Computed values

r²SCAN run on Ta2AlC (P63/mmc), point defect Ge_C (remark: not checked against measurements) finished: solution energy (against bulk Ge and diamond) = 5.15 eV